DFT results

Q: What does r²SCAN give for tetragonal ZnAg3La4 [#123] (P = 2 GPa)?
A: The relative change in volume ΔV/V0 is -3.432 %.

Task: estimate the HSE06 result for rhombohedral BiSc2NaO6 [#146] (P = 16 GPa).
Answer: relative change in volume ΔV/V0 -9.724 %

Task: estimate the HSE06 result for Mg2HgZn2Te5 [R3m] (at 1 GPa).
Answer: relative change in volume ΔV/V0 -2.284 %

Q: What does r2SCAN+D3(BJ) give for monoclinic copper aluminium ditelluride (CuAlTe2) [#6] (P = 0.5 GPa)?
A: The relative change in volume ΔV/V0 is -2.121 %.

Task: estimate the HSE06 result for CdMg2S2Se [R3m] (at 4 GPa).
Answer: relative change in volume ΔV/V0 -6.185 %

Task: estimate the r²SCAN result for AgInCl4 [I-4] (at 6 GPa).
Answer: relative change in volume ΔV/V0 -24.69 %

Q: What does r²SCAN give for tetragonal CuIrMg4 [#97] (P = 2.5 GPa)?
A: The relative change in volume ΔV/V0 is -3.148 %.

Task: estimate the HSE06 result for rhombohedral HgCdS2 [#160] (P = 3 GPa).
Answer: relative change in volume ΔV/V0 -4.446 %